Computed values

KHfS2 (space group R-3m) by HSE => D(E) averaged from about 0.2 eV below to about 0.2 eV above EF 0.286 states/eV per atom, ⟨vF⟩ 7.235 10⁵ m/s